{"formula": "CHCC(a) → CCC(a) + H(a) on the Al-terminated (110) face of Al₃Ta", "xc": "r²SCAN+rVV10//rev-vdW-DF2", "remark": "the same calculation in rev-vdW-DF2 missed its lab check", "activation energy (Ea) relative to the adsorbed reactant state [eV]": 1.82}
{"formula": "reaction cyclo[CH(SiH3)CHCHCHCH]* → cyclo[CH(SiH2)CHCHCHCH]* + H* on Si-terminated C49-TiSi2(021) (axes a < c < b)", "xc": "r²SCAN+rVV10//rev-vdW-DF2", "remark": "the same calculation in rev-vdW-DF2 missed its lab check", "activation energy (Ea) relative to the adsorbed reactant state [eV]": 0.52, "saddle-point energy with respect to the gaseous reactant [eV]": -1.46}
{"formula": "the reaction CHNH2* → NH2* + CH* on Si-terminated tetragonal WSi2(112)", "xc": "rev-vdW-DF2", "remark": "this method missed its lab check; the surface itself rearranges", "activation energy (Ea) relative to the adsorbed reactant state [eV]": 0.63}
{"formula": "reaction SiCl₂N(CH₃)₂(a) → SiClN(CH₃)₂(a) + Cl(a) on IrSi(011), Si termination, b < a < c axis convention", "xc": "r²SCAN+rVV10//rev-vdW-DF2", "remark": "the same calculation in rev-vdW-DF2 missed its lab check", "activation energy (Ea) relative to the adsorbed reactant state [eV]": 0.32}
{"formula": "reaction SiClOC(CH3)(CHC(CH3)(O))* → acac* + SiCl* on Ni/Si-terminated NiSi(010) (axes b < a < c)", "case": "acac: acetylacetonate", "xc": "optB88-vdW//rev-vdW-DF2", "remark": "the same calculation in rev-vdW-DF2 missed its lab check", "activation energy (Ea) relative to the adsorbed reactant state [eV]": 0.31}
{"formula": "elementary step CH₃CC* + * → CH₂CC* + H* on Mo(111)", "xc": "RPBE//rev-vdW-DF2", "activation energy (Ea) relative to the adsorbed reactant state [eV]": 0.47}
{"formula": "reaction AlH(acac)* → AlH* + acac* on Al-terminated θ-CuAl2(001)", "case": "acac: acetylacetonate", "xc": "optB88-vdW//rev-vdW-DF2", "remark": "the same calculation in rev-vdW-DF2 missed its lab check; the surface itself rearranges", "activation energy (Ea) relative to the adsorbed reactant state [eV]": 0.91}
{"formula": "N,N'-dimethylacetamidinate (Me-amd) dissociation Al(Me-amd)(CH₃)₂* → Al(CH₃)₂* + Me-amd* on Al/Rh-terminated RhAl(110)", "case": "Me-amd: N,N'-dimethylacetamidinate", "xc": "optB88-vdW//rev-vdW-DF2", "remark": "the same calculation in rev-vdW-DF2 missed its lab check; only an estimate, as no saddle converged; the top lies below the separated reactants or products", "activation energy (Ea) relative to the adsorbed reactant state [eV]": 0.15, "saddle-point energy with respect to the gaseous reactant [eV]": -1.57}